Calculated properties

a mean-field microkinetic model on optB88-vdW//rev-vdW-DF2 (worse than guessing on published processes) gives thermal ALD of RuAl on Al/Ru-terminated RuAl(110) from Ru(acac)2(CO)2, then Al(CH3CH(CH2)CH3)3 (doses: 10 Pa for 2 s then 100 Pa for 10 s, with 5 s purges, acac: acetylacetonate) (remark: this model missed its lab check; the model has no sink for the precursor's carbon, so any that stays limits growth; no growth of RuAl, with solid Al2O3 favoured; that may be false, as this functional puts deposition too far uphill; not yet steady) a net Al growth per cycle (100 °C) of 0.043 atoms/nm², a net Ru growth per cycle (100 °C) of 0.00 atoms/nm², a net Al growth per cycle (200 °C) of 0.15 atoms/nm² and a net Ru growth per cycle (200 °C) of 0.00 atoms/nm².
DD-PBE0 on HSE06 geometries predicts that a complex of a Ta-on-Hf substitution and a La-on-Hf substitution in monoclinic HfO$_{2}$ (charge +1, spin 1/2, about C1 symmetry, nucleus: Hf with 7 O at 2.00 to 2.42 Å, 2.09 Å from the atom with the most spin) has a net spin on the atom (in its Voronoi cell) of -0.013 electrons.
ωB97M-V//r²SCAN+rVV10 predicts that the reaction Zn* + 2 F* + 2 CF3COOH(g) → Zn vacancy + Zn(CF3COO)2(g) + 2 HF(g) at a top Zn atom (originally bonded to 5 F) on ZnF2(110) (1.65 nm² cell) (remark: r2SCAN+rVV10 missed its lab check on which materials etch) has an overall reaction energy per atom removed of 3.38 eV.
r2SCAN predicts that an In atom (bonded to 5 O and 1 H; to 5 O without the defect; 1.78 Å from the defect) at an O vacancy holding one H (charge +1; as H on metal; the missing O was bonded to 3 In and 1 Zn; nearest metals In at 1.8 Å, Zn at 2.0 Å, In at 2.2 Å, Ga at 3.5 Å and Zn at 3.7 Å) in amorphous In-Ga-Zn-O (In:Ga:Zn = 2:1:2) (remark: not checked against measurements; a learned potential made the glass; includes a lasting rearrangement of the glass; without the cell's charged background, about 0.2 eV higher per unit of positive charge; with the core hole its sign may differ) has an initial-state In 1s binding-energy shift (relative to its element's mean in the defect-free film) of 0.35 eV and an initial-state In 1s binding-energy shift (relative to the same atom without the defect) of 0.13 eV.
r²SCAN+rVV10//rev-vdW-DF2 predicts that AlCl3 adsorbed on the Al/Ni-terminated (110) surface of NiAl precovered with 3.0 Me-amd per nm² (1.64 nm² cell, Me-amd: N,N'-dimethylacetamidinate) (remark: the same calculation in rev-vdW-DF2 missed its lab check on clean surfaces) has an adsorption energy (negative if bound) of -1.35 eV.
LAK on r²SCAN geometries predicts that an In atom (bonded to 6 O; 3.68 Å from the defect) at an O vacancy with one H 4.3 Å away (charge -1; as H on metal; the missing O was bonded to 1 In and 2 Ga; the metals nearest to the vacant site are Ga at 1.6 Å, Ga at 1.7 Å, In at 1.8 Å, Ga at 2.7 Å and Ga at 4.2 Å) in a-In-Ga-O (cation ratio In:Ga = 1:1) (remark: such values missed their lab check, which had only other elements; a learned potential made the glass; metals trap two of the electrons, and in HSE06 such forms are almost never as stable as charge +1) has a quadrupole coupling C_Q of ¹¹⁵In of 186 MHz.
PBEsol on r²SCAN+rVV10 geometries gives a SrTiO$_{3}$-based perovskite alloy with 6 Ca on the Sr sublattice and 6 Hf on the Ti sublattice per 8 formula units (single quasirandom supercell with P1 symmetry at zero stress, pseudocubic axes a, b, c from shortest to longest) (remark: not checked against measurements) a mean Born effective charge of O along a of -2.75 e, a mean Born effective charge of O along b of -2.77 e and a mean Born effective charge of O along c of -2.71 e.
r2SCAN predicts that an O vacancy holding one H (charge 0; as H on metal; the missing O was bonded to 1 In, 1 Ga and 2 Zn; nearest metals Ga at 2.0 Å, Zn at 2.2 Å, In at 2.3 Å, Zn at 2.4 Å and In at 3.5 Å) in non-crystalline InGaZnO$_{4}$ (remark: not checked against measurements; a learned potential made the glass; it may ionize in a larger cell; this form is never the stable one in HSE06) has a standard deviation of the whole ESR pattern from In, Ga and H hyperfine splittings of 132.4 mT, a standard deviation of the whole ESR pattern from In, Ga and H hyperfine splittings (without the nucleus that adds most) of 26.5 mT and a participation ratio of the spin (as a share of a cell of about 170 atoms) of 0.028.
HSE06 on r²SCAN geometries gives a Zn atom (bonded to 3 O and 1 H; to 4 O without the defect; 1.94 Å from the defect) at an O vacancy holding one H (charge +1; as H on metal; the missing O was bonded to 1 Ga and 2 Zn; nearest metals Ga at 1.8 Å, Zn at 1.9 Å, Zn at 2.4 Å, Zn at 3.3 Å and Zn at 3.4 Å) in amorphous Ga-Zn oxide (Ga:Zn = 1:2) (remark: such values missed their lab check; a learned potential made the glass) a quadrupole coupling C_Q of ⁶⁷Zn of -28.1 MHz.
HSE06 predicts that a B interstitial in diamond cubic Si (net charge -1 e) (remark: rough, as its electronic state depends on the k-points) has an on-site force constant of B (softest direction) of 8.4 eV/Å², an on-site force constant of B (intermediate direction) of 10.4 eV/Å² and an on-site force constant of B (stiffest direction) of 24.3 eV/Å².
DD-r²SCAN predicts that a complex of a Cl-on-O substitution and a C-on-O substitution in alpha-Al$_{2}$O$_{3}$ (space group R$\bar{3}$c) (most stable configuration of each charge state) (remark: not checked against measurements) has a relaxation volume (charge 0) of 17.3 Å³.
HSE06 on r²SCAN+rVV10 geometries predicts that an anatase TiO$_{2}$ supercell of 16 formula units containing 4 V substituted for Ti and 1 Ti vacancy (energetically preferred among sampled configurations, mechanically free, C2 structure) (remark: not checked against measurements) has a calculated band gap of 3.25 eV.
optB88-vdW//rev-vdW-DF2 gives AlH(CH$_{3}$)Cl adsorbed on Al/Cu-terminated η2-CuAl(001) (axes b < c < a) (remark: the same calculation in rev-vdW-DF2 missed its lab check) an adsorption energy (negative if bound) of -2.10 eV and a formation energy (against Al(s), CH4(g), HCl(g) and H2(g)) of -2.34 eV.
HISS predicts that W on C's site in C (space group Fd-3m) (net spin 1 μB at charge -1 and 0 μB at charge -2, in a metastable form at charge -1) (remark: such values missed their lab check) has a relaxation energy (charge -1, from the geometry of charge -2) of 0.39 eV, a Huang Rhys factor (charge -1, from the geometry of charge -2) of 11, an effective phonon energy (charge -1, along the -1/-2 configuration coordinate) of 35 meV, a relaxation energy (charge -2, from the geometry of charge -1) of 0.44 eV, a Huang Rhys factor (charge -2, from the geometry of charge -1) of 13 and an effective phonon energy (charge -2, along the -1/-2 configuration coordinate) of 35 meV.
rev-vdW-DF2 gives the reaction CoCp(CO)2* → Co(CO)2* + (Cp)* on Co/Si-terminated CoSi(100) precovered with 14.1 Si per nm² (periodic surface cell of 1.56 square nanometres) (remark: the barrier may be too high, as the path starts above the reactants' lowest state; the surface itself rearranges; DFT didn't follow the whole path) a Co-C distance in the transition state (breaking bond) of 2.00 Å, a magnitude of the transition state's imaginary frequency (rigid slab) of 74 cm-1, a net Bader charge on the adsorbate in the transition state of -1.26 e and a zero-point correction to the forward barrier of -0.06 eV.
RPBE//rev-vdW-DF2 predicts that the reaction Hf(CpH)(NH2)Cl* → Hf(NH2)Cl* + CpH* on Hf/N-terminated HfN(100) (remark: this method puts whole depositions too far uphill) has a reaction energy (each species adsorbed separately) of 0.62 eV.
PBEsol ΔSCF on HSE06+D3(BJ) geometries gives an O atom (bonded to 1 H at 0.96 Å and 2 Hf at 2.07 to 2.19 Å; 2.6 Å from the defect's centre; 1.6 Å into the amorphous HfO2 from the interface) at interstitial H (charge -1; 1.2 Å into the amorphous HfO2 from the interface) in a stack of amorphous HfO2 on monolayer WSe2 (remark: atoms' shifts narrowly missed their lab check; one small model of the interface) a core-level O 1s binding-energy shift (relative to the mean line inside the amorphous HfO2 without the defect) of 0.88 eV, an initial-state part of the O 1s shift (relative to the mean line inside the amorphous HfO2 without the defect) of 0.12 eV and a final-state (screening) part of the O 1s shift (relative to the mean line inside the amorphous HfO2 without the defect) of 0.76 eV.
HSE06 gives a Tc-on-Ga substitution in β-Ga$_{2}$O$_{3}$ (space group C2/m) (charge +3, spin 1/2, on the Ga site with 4 O at a mean 1.84 Å, about Cs symmetry, nucleus: O with 1 Tc at 1.75 Å and 1 Ga at 2.18 Å, 1.75 Å from the atom with the most spin) a principal ¹⁷O hyperfine value (smallest in size) of 9.12 MHz, a principal ¹⁷O hyperfine value (middle in size) of 9.60 MHz, a principal ¹⁷O hyperfine value (largest in size) of -27.9 MHz and a core-polarization part of the isotropic ¹⁷O hyperfine coupling of 5.88 MHz.
HSE06 predicts that defect complex of an oxygen vacancy and an added nitrogen atom near the a-Al$_{2}$O$_{3}$/a-InGaZnO$_{4}$ heterointerface (0.6 angstroms inside the Al$_{2}$O$_{3}$ (amorphous) from interface 1) (remark: one site in one model; the passivant doesn't stay bonded at the defect; includes a wider rearrangement of the stack; an unsure charge correction; its depth differs with its charge; this method missed its lab check) has a transition level above valence band of amorphous InGaZnO4 (+5/-1) of 1.95 eV.
PBE0-D3(BJ) on r²SCAN+rVV10 geometries gives the reaction Si-O + HBr → Si-Br + H-O of one molecule with one Si-O bond in amorphous Si4O5N2 (at one 1.61 Å bond picked as typical, with the attacked Si bonded to 3 O and 1 N, and the leaving O to 2 Si at an angle of 149° to the bond) (remark: not checked against measurements; a learned potential made the glass) an energy of the molecule beside the bond before it reacts (relative to the free gas and the empty glass) of 1.39 eV.
r²SCAN on r²SCAN+rVV10 geometries gives a surface O atom (bonded to Si, and to Si of the adsorbate; level with the adsorbate-free surface's top heavy atom) beside the adsorbed product of the step O-H* + SiH3(NiPr2) → O-SiH3* + HNiPr2 on OH-covered 4H-SiC (0001) face (one OH per topmost silicon atom) (θ = 1.02 nm⁻²) (remark: an idealized termination; the product may have lower forms) a Bader charge of O (ground state) of -1.65 e and a Bader charge of O (with the core hole, counting its charge) of -0.94 e.
r²SCAN+rVV10 gives rock salt-type AlN:Mg,V (8.33% Mg, 4.17% V, relative to all cations) (zero external stress, random alloy modelled by one Al$_{42}$Mg$_{4}$V$_{2}$N$_{48}$ SQS) an effective coordination number of Al of 5.9, a mean bond length of Al of 2.022 Å, an effective coordination number of V of 5.4, a mean bond length of V of 1.961 Å, an effective coordination number of Mg of 6.0 and a mean bond length of Mg of 2.106 Å.
TASK on r²SCAN+rVV10 geometries predicts that a short-circuited HfN(001)/Hf$_{0.5}$Zr$_{0.5}$O$_{2}$(001)/HfN(001) heterostructure with Hf$_{0.5}$Zr$_{0.5}$O$_{2}$ in the polar orthorhombic phase (Pca2_1) (8 cation layers, ordered alloy, rock-salt HfN strained to match the film, abrupt interfaces, single domain, polarization referenced to cubic fluorite) (remark: not checked against measurements; the film became distorted at an interface) has an out-of-plane electric field in the film (negative if it opposes the polarization) of -5.9 MV/cm.
r2SCAN predicts that an O atom (bonded to 2 Ga and 1 Zn; 4.00 Å from the defect) at interstitial H (charge -1; as H on metal; nearest metals Zn at 1.6 Å, Zn at 1.7 Å, Ga at 3.2 Å, Ga at 3.2 Å and Ga at 3.5 Å) in a-Ga-Zn-O (cation ratio Ga:Zn = 1:1) (remark: such values missed their lab check; a learned potential made the glass; usually not the lowest form at this charge; includes a lasting rearrangement of the glass) has a quadrupole coupling C_Q of ¹⁷O of 3.92 MHz and a field-gradient asymmetry η of 0.57.